Computed values

Ti2S in P-3m1 | PET-OMAD-S (machine-learned potential) (remark: without LO-TO splitting) | highest Γ-point phonon frequency: 410 cm^-1
tetragonal ordered ZnS<sub>0.4</sub>Te<sub>0.6</sub> in I-4m2, #119 | GGA-PBEsol (remark: without LO-TO splitting) | highest Γ-point phonon frequency: 282 cm^-1
cubic Ga1 Mn1 in Pm-3m, #221 | PET-OMat-S (machine-learned potential) (remark: without LO-TO splitting) | highest Γ-point phonon frequency: 231 cm^-1
trigonal C4 Si1 Ti1 V2 in P3m1, #156, ε_[0001] = +1.5%, uniaxial | GGA-PBEsol (remark: without LO-TO splitting) | highest Γ-point phonon frequency: 734 cm^-1
Hf2Mo in Cmcm | HSE (remark: without LO-TO splitting) | highest Γ-point phonon frequency: 209 cm^-1
rhombohedral Cl6 Ge1 K2 Zn1 in R3, #146 | PET-OMAD-S (machine-learned potential) (remark: without LO-TO splitting) | highest Γ-point phonon frequency: 342 cm^-1
Zn2InGa3O8 in R-3m | GGA-PBEsol (remark: without LO-TO splitting) | highest Γ-point phonon frequency: 650 cm^-1
tetragonal Rh1 Ru1 Zr4 in P4/mmm, #123 | SevenNet-0 (machine-learned potential) (remark: without LO-TO splitting) | highest Γ-point phonon frequency: 167 cm^-1